Formula, Theory, Remark, Result
single Na atom on freestanding graphene containing a 21.8° tilt grain boundary composed of 5-7 rings, HSE06+rVV10 on r2SCAN+rVV10 geometries, not checked against measurements, penetration barrier through the sheet from the landing site 10.46 eV
In adatom on free-standing 1H-phase MoS2 monolayer with three missing S columns about a single ring, HSE06+rVV10 on r2SCAN+rVV10 geometries, not checked against measurements, penetration barrier through the sheet from the landing site 1.59 eV; through-plane migration barrier across the sheet from the deepest site 1.84 eV
"single Hf atom on freestanding graphene with a H-terminated four-atom hole (one C and its three neighbours), one H on each of 6 rim atoms", RPBE on r2SCAN+rVV10 geometries, not checked against measurements; assumes that the spin changes freely; leaving the opening costs more, penetration barrier through the sheet from the landing site 0.37 eV
single K atom on freestanding monolayer 1H-MoSe2 with an O_Se substitutional defect in the upper face, HSE06+rVV10 on r2SCAN+rVV10 geometries, not checked against measurements, "ΔE‡ for downward passage through the sheet, relative to the landing site on the upper face 7.09 eV; activation energy for passing through the sheet from below, starting from the landing site 6.52 eV"